Simulation summary

Task: estimate the HSE06 hybrid DFT result for ZrNbCu2Sn4 (Cmm2) (Cmm2 order) (remark: doubtful: it includes the strain energy of another functional's geometry).
Answer: energy per atom referenced to the P4mm atomic arrangement 0.692 meV/atom

Task: estimate the PET-OMAD-S (machine-learned potential) result for LuScNb2Si2 (#46) (remark: doubtful: the cells may differ in a second way, such as a distortion that only some of them made, so their differences needn't come from the stated change).
Answer: energy per atom referenced to the P4mm atomic arrangement -4.060 meV/atom

Q: What does PET-MAD-S 1.6 (machine-learned potential) give for ordered Ta0.5Nb0.5W0.5Mo0.5 (#129)?
A: The energy per atom referenced to the P4mm atomic arrangement is -1.417 meV/atom.

Q: What does DFT (PBEsol) give for K2Mg2SbBi (#11)?
A: The energy per atom referenced to the P4mm atomic arrangement is -0.338 meV/atom.

Task: estimate the PBEsol+U result for YCu2BiO2Se2 (#35) (Cmm2 order) (remark: doubtful: it includes the strain energy of another functional's geometry).
Answer: energy per atom referenced to the P4mm atomic arrangement 5.671 meV/atom

Q: What does PET-MAD-S 1.6 (machine-learned potential) give for Ca2AlGaN2 (Pmma)?
A: The energy per atom referenced to the P4mm atomic arrangement is 11.00 meV/atom.

Q: What does DFT (PBEsol) give for MgTaPtAu (#123) (remark: doubtful)?
A: The energy per atom referenced to the P4mm atomic arrangement is 20.48 meV/atom.

Task: estimate the MACE-MPA-0 (machine-learned potential) result for CsKNa2Te2 (P21/m).
Answer: energy per atom referenced to the P4mm atomic arrangement -2.214 meV/atom

Task: estimate the PET-OMAD-S (machine-learned potential) result for ordered SrMgSi0.5Ge0.5 (#11).
Answer: energy per atom referenced to the P4mm atomic arrangement -0.377 meV/atom

Q: What does RPA@r2SCAN give for ZrV2WN2 (#51)?
A: The energy per atom referenced to the P4mm atomic arrangement is -57.27 meV/atom.

Task: estimate the r2SCANh result for Sr2Ag2SeTeF2 (Cmm2) (remark: doubtful: it includes the strain energy of another functional's geometry).
Answer: energy per atom referenced to the P4mm atomic arrangement 2.241 meV/atom

Q: What does LAK give for ordered ReAl0.5Ga0.5Si (#119) (remark: doubtful: it includes the strain energy of another functional's geometry)?
A: The energy per atom referenced to the P4mm atomic arrangement is 3.176 meV/atom.